With PBEsol, we obtain for InScO3 (#194) a unit-cell edge length a of 3.431 Å, a cell length c of 12.54 Å, a theoretical density of 5.399 g/cm^3 and a mean nearest-neighbour distance of 2.082 Å.